Task: estimate the optB88-vdW//r²SCAN+rVV10 result for the reaction AcOH → OAc* + H* (by O-H scission; AcOH = acetic acid) on disordered RuO2 layer on Ru(0001), with 3.8 OH per nm² (a model of ruthenium's native oxide) (1.57 nm² cell) (remark: not checked against measurements; its electronic state is in doubt; one patch of a glass that a learned potential made).
Answer: ΔE_rxn (separated reactants → adsorbed products) -1.35 eV

Q: What does r²SCAN with HSE06 band edges give for Mg in an interstitial position (Mgᵢ) in beta-trisilicon tetranitride (remark: a lower state may be missing; a further charge may be stable)?
A: The highest thermodynamically stable charge state is 2 e and the minimum stable charge state is 0.00 e.

Task: estimate the rev-vdW-DF2 result for the reaction CH3NC(CH3)NC* + O* → CH2NC(CH3)NC* + OH* on Ru(0001).
Answer: TS C···H distance (bond cleavage) 1.46 Å, length of the forming H-O bond in the transition state 1.24 Å, TS imaginary mode frequency with a frozen slab (absolute value) 1382 1/cm, net charge on the adsorbate at the saddle point (Bader partitioning) -1.42 e and ΔE_ZPE‡ for the forward reaction -0.15 eV

Q: What does HSE06 ΔSCF on r²SCAN+rVV10 geometries give for a surface Al atom (bonded to 3 O, and to Cl of the adsorbate; 0.4 Å above the adsorbate-free surface's top heavy atom; one of 2 alike) beside the adsorbed product of the step HfCl4 → HfCl3* + Cl* on bare α-Al2O3(0001) (coverage 0.73 per nm²) (remark: its lab check passed, but had no case like this; its calibration, in a metal, may not carry over; the product may have lower forms)?
A: The Al 2p3/2 core-level binding energy (CLBE, from the surface's pre-adsorption vacuum level, aligned to one measured peak) is 78.66 eV.

Q: What does HSE06 on r²SCAN+rVV10 geometries give for Ce:Hf₀.₅Zr₀.₅O₂ in the antipolar Pbca phase, 6.25 cation% Ce (polar-phase (001) in-plane lattice, ε∥ = +1%, this phase in its lowest-energy epitaxial orientation, single quasirandom Hf₁₅Zr₁₅Ce₂O₆₄ supercell) (remark: not checked against measurements)?
A: The highest occupied level relative to that of the polar Pca2_1 film, aligned at the anions is -0.12 eV and the conduction-band offset relative to the polar Pca21 film (anion-aligned) is 0.06 eV.

Task: estimate the r²SCAN on HSE06 geometries result for Cu on Si's site in α-quartz SiO2 in P3221 (charge -1, spin 1, about C2 symmetry, nucleus: Cu with 4 O at 1.81 to 1.82 Å, part of the defect and with the most spin).
Answer: net spin within the atom's Voronoi cell 1.081 electrons

Task: estimate the harmonic transition-state theory on RPBE//rev-vdW-DF2 result for ring-opening reaction of cyclo[C(CH₂CH₃)(O)CHCHCHCH]* to adsorbed CH₃CH₂C(O)CHCHCHCH over Ir(111).
Answer: log10(k1/s⁻¹), forward step, T = 200 °C 6.0, log10(k1/s⁻¹), forward step, T = 300 °C 7.4, log10(k1/s⁻¹), forward step, T = 400 °C 8.3 and lg(k_rev/s⁻¹) at 300 °C 4.7

Q: What does harmonic transition-state theory on RPBE//rev-vdW-DF2 give for Si₂H₆* decomposition to SiH₃SiH₂* + H* on the Si termination of C49-TiSi₂(021) in the a < c < b cell setting (remark: the reactant is unbound in this method, so this means little)?
A: The log10(k1/s⁻¹), forward step, T = 200 °C is 11.9, the log10(k1/s⁻¹), forward step, T = 300 °C is 12.0 and the log10(k1/s⁻¹), forward step, T = 400 °C is 12.1.